Simulation summary

## monoclinic HfO2 in P21/c, Nb on Hf's site next to interstitial O, charge -2, spin 1/2, about C1 symmetry, nucleus: O with 2 Hf at 2.02 to 2.10 Å and 1 Nb at 2.05 Å, 2.05 Å from the atom with the most spin
r²SCAN on HSE06 geometries results
quadrupole coupling eQVzz/h of ¹⁷O: -1.72 MHz
net spin on the atom (in its Voronoi cell): 0.038 electrons